Calculated properties

DFT (PBEsol) run on rutile nickel fluoride (No. 136), point defect O_F, biaxial ε_∥ = -0.8% on (001), doping level 1/16 finished: lattice constant a = 4.597 Å, lattice constant c = 3.040 Å, mean distance from the doped site to its 3 nearest neighbours = 1.853 Å, change in volume per atom = -0.715 %